{"compound": "MnAl2Te4", "space_group": "I-42m, no. 121", "method": "r2SCAN+rVV10", "total magnetic moment per atom [μ_B/atom]": 0.00}
{"compound": "Na3AgF7", "space_group": "Cm", "method": "r²SCAN", "total magnetic moment per atom [μ_B/atom]": 0.00}
{"compound": "Fr2NaPuCl6", "space_group": "Fm-3m, no. 225", "method": "r2SCAN+U", "total magnetic moment per atom [μ_B/atom]": 0.50}
{"compound": "Ba3FeTc2O9", "space_group": "P-3m1", "method": "r2SCAN+U", "total magnetic moment per atom [μ_B/atom]": 0.00}
{"compound": "YFeNiGe2", "space_group": "I-4m2", "method": "r²SCAN", "total magnetic moment per atom [μ_B/atom]": 0.00}
{"compound": "Ba2CuN2", "space_group": "I4/mmm, no. 139", "method": "r²SCAN", "total magnetic moment per atom [μ_B/atom]": 0.20}
{"compound": "V12NiAl3", "space_group": "Pmmm, no. 47", "method": "r²SCAN", "total magnetic moment per atom [μ_B/atom]": 0.03}
{"compound": "In2VO5", "space_group": "Cmcm, no. 63", "method": "r2SCAN+U", "total magnetic moment per atom [μ_B/atom]": 0.00}
{"compound": "Sr5Si3", "space_group": "I4/mcm, no. 140", "method": "r²SCAN", "total magnetic moment per atom [μ_B/atom]": 0.02}
{"compound": "Zr3CoSi3", "space_group": "C2/m", "method": "r²SCAN", "total magnetic moment per atom [μ_B/atom]": 0.00}
{"compound": "Ti2TaZn", "space_group": "P4/mmm, no. 123", "method": "r²SCAN", "total magnetic moment per atom [μ_B/atom]": 0.36}
{"compound": "Ti2Mn3Fe", "space_group": "P63/mmc, no. 194", "method": "r²SCAN", "total magnetic moment per atom [μ_B/atom]": 0.00}
{"compound": "Sc2TiNi4Si4", "space_group": "Immm, no. 71", "method": "r²SCAN", "total magnetic moment per atom [μ_B/atom]": 0.00}
{"compound": "IrPd3Pt4", "space_group": "I4/mmm, no. 139", "method": "r²SCAN", "total magnetic moment per atom [μ_B/atom]": 0.00}
{"compound": "Ti5Te", "space_group": "Cmmm, no. 65", "method": "r²SCAN", "total magnetic moment per atom [μ_B/atom]": 0.00}
{"compound": "RbWO(P2O7)", "space_group": "P21/c", "method": "r2SCAN+U", "total magnetic moment per atom [μ_B/atom]": 0.08}